Computed values

An In atom (bonded to 7 O; 3.20 Å from the defect) at interstitial H (charge +1; as a hydroxyl; nearest metals In at 2.3 Å, In at 2.6 Å, In at 2.7 Å, In at 2.7 Å and Ga at 3.0 Å) in amorphous oxide of In and Ga in the atomic ratio 2:1 was studied in DFT (r2SCAN) (remark: such values missed their lab check, which had only other elements; a learned potential made the glass), where its nuclear quadrupole interaction constant C_Q(¹¹⁵In) equals -165 MHz and its EFG asymmetry parameter η equals 0.81.
Within hybrid DFT (HSE06), an O atom (bonded to 2 Si at 1.60 to 1.63 Å with an angle of 158°; 3.5 Å from the defect's centre; 1.0 Å into the Si from the interface) at a Si dangling bond (backed by three Si, a model of the Pb1 centre) with added O (charge 0; spin moment 1 μB; 0.6 Å into the Si from the interface) in a stack of SiO2 film on the Si(001) substrate (remark: one small model of the interface; the defect has rebonded away from its first site) is found to have a ground-state IAO charge of O of -0.90 e.
a Si dangling bond (backed by three C) with N in place of the Si near the interface of nitrided SiO2 on the polar faces of 4H-SiC (d = 0.7 Å into 4H-SiC, interface 1, 4H-SiC (0001) (Si face)/nitrided SiO2) was studied in TASK (remark: one site in one model; one charge is only metastable; the same calculation in HSE06 missed its lab check), where its (+2/+1) charge transition level above the VBM of 4H-SiC equals -0.46 eV.
an additional ruthenium atom in the amorphous GeSe matrix (charge state 0, averaged over cells) was studied in HSE06 on r2SCAN geometries (remark: not checked against measurements; a learned potential made the glass; a saddle is unconfirmed), where its migration barrier over 10 Å from the lowest-energy site equals 2.96 eV.
Within r2SCAN+rVV10//rev-vdW-DF2, the reaction TiCp2* → Ti(cyclo[CCHCHCHCH])(Cp)* + H* on Si-terminated C49-TiSi2(021) (axes a < c < b) (remark: the same calculation in rev-vdW-DF2 missed its lab check; the surface itself rearranges) is found to have a transition-state energy relative to the adsorbed reactant of 0.25 eV.
Within ωB97M(2) with measured sublimation enthalpies, the reaction Ni(iPr-dad)2(g) + 2 (CH3)3CNH2(g) → Ni(s) + 6 CH3CH(CH3)NCH2(g) (iPr-dad: 1,4-diisopropyl-1,4-diazabutadiene) (remark: the same calculation in ωB97M-V missed its lab check) is found to have a ΔH_rxn(298 K) of 3.71 eV.
A Ga atom (bonded to 4 O; 3.70 Å from the defect) at interstitial H (charge -1; as H on metal; nearest metals Zn at 1.6 Å, Zn at 1.7 Å, Ga at 3.2 Å, Ga at 3.2 Å and Ga at 3.5 Å) in amorphous Ga-Zn oxide (Ga:Zn = 1:1) was studied in DFT (r2SCAN) (remark: not checked against measurements; a learned potential made the glass; usually not the lowest form at this charge; includes a lasting rearrangement of the glass; without the cell's charged background, about 0.2 eV higher per unit of positive charge; with the core hole its sign may differ), where its initial-state gallium 1s core-electron binding energy minus its mean value in the film without defects equals 0.00 eV and its Ga 1s binding energy shift in the initial-state approximation, relative to the same atom without the defect equals -0.07 eV.
interstitial B in the Si4O5N2/Si(001) interface region (0.5 Å into the amorphous Si4O5N2 from interface 2, bonded to 1 O + 2 Si at charge +1, bonded to 1 N + 1 O + 1 Si at charge -1) was studied in TASK (remark: one site in one model; includes a wider rearrangement of the stack; its depth differs with its charge; the same calculation in HSE06 missed its lab check), where its thermodynamic transition level ε(+1/-1) relative to the Si valence band maximum equals 0.92 eV.